{"compound": "wurtzite AlN with Zr on 6.25% of the cation sites and compensating vacancies on 2.08% of the cation sites", "system": "(0001) film at +1% biaxial strain, one quasi-random Al44Zr3N48 cell", "method": "r2SCAN", "remark": "not checked against measurements", "open-circuit LA velocity along c, vL^D [km/s]": 9.99}
{"compound": "AlN (wurtzite), Ca content 16.7% and Si content 16.7% of cation sites", "system": "(0001) film, in-plane biaxial strain +2%, a single quasi-random Al₃₂Ca₈Si₈N₄₈ configuration", "method": "LDA", "remark": "not checked against measurements", "open-circuit LA velocity along c, vL^D [km/s]": 9.41}